Calculated properties

| Compound | Symmetry | System | Method | Result |
|---|---|---|---|---|
| GePb2 | P3m1, #156 | - | HISS | electronic density of states near the Fermi level (within about 0.4 eV) 0.196 states/eV per atom |
| VReP2 | P-3m1, #164 | - | r2SCAN+SOC | electronic density of states near the Fermi level (within about 0.4 eV) 0.492 states/eV per atom |
| LuNi3Cu2 | P6/mmm, #191 | - | PBEsol | electronic density of states near the Fermi level (within about 0.4 eV) 0.829 states/eV per atom; highest phonon frequency at q = 0 for the cell used in the calculation 356.1 cm⁻¹ |
| CaFeO2 | C2/m, #12 | - | r2SCAN+rVV10 | electronic density of states near the Fermi level (within about 0.4 eV) 0.304 states/eV per atom; degree of spin polarisation around E_F -66.41 %; maximum local spin moment 3.261 μB |
| Y5ScSe3S3 | Cm, #8 | - | AM05 | electronic density of states near the Fermi level (within about 0.4 eV) 0.287 states/eV per atom |
| NbSn3S8 | P-3m1, #164 | - | LDA (VWN) | electronic density of states near the Fermi level (within about 0.4 eV) 0.300 states/eV per atom |
| TaVIr2O8 | Immm, #71 | (001) in-plane biaxial strain of -1% | PBEsol+SOC | electronic density of states near the Fermi level (within about 0.4 eV) 0.419 states/eV per atom; maximum local spin moment 1.027 μB; largest absolute orbital contribution to an atom's magnetic moment 0.018 μB |
| SiSe2 | P4_12_12, #92 | - | r2SCAN | electronic density of states near the Fermi level (within about 0.4 eV) 0.121 states/eV per atom; highest phonon frequency at q = 0 for the cell used in the calculation 434.8 cm⁻¹ |